Substitutional hydrogen on the phosphorus site (HP) in zinc-blende AlP was studied in r²SCAN, where its QTAIM charge of the H atom with the defect in the +2 charge state equals -0.79 e, its QTAIM charge of the H atom with the defect in the 0 charge state equals -0.86 e and its QTAIM charge of the H atom with the defect in the -1 charge state equals -0.88 e.